First-principles data

| crystal | symmetry | system | theory | result |
|---|---|---|---|---|
| VxGe1−xO2 (x = 0.625) | No. 136 | disordered solid solution | r2SCAN+U | mean nearest neighbour distances (V–O) 1.93 Å; mean nearest neighbour distances (Ge–O) 1.89 Å |
| chalcopyrite CuBS2 | - | F atom occupying a S lattice site | HSE06 | transition level above valence band (+1/0) 1.71 eV; transition level below conduction band (+1/0) 1.05 eV; transition level above valence band (0/-1) 2.18 eV; transition level below conduction band (0/-1) 0.58 eV |